DFT results

h-BN in P63/mmc, no. 194, boron-site beryllium paired with a boron-on-nitrogen antisite, at the measured lattice, charge 0, spin 1/2, about Cs symmetry, nucleus: B with 2 N at 1.41 to 1.47 Å and 1 B at 1.59 Å, 1.59 Å from the atom with the most spin, mean of 2 alike
functional: HSE06 hybrid DFT
quadrupole coupling eQVzz/h of ¹¹B: 4.07 MHz
field-gradient asymmetry η: 0.31
net spin on the atom (in its Voronoi cell): 0.058 electrons
net s spin on the atom (in its PAW sphere): -0.004 electrons
net p spin on the atom (in its PAW sphere): 0.010 electrons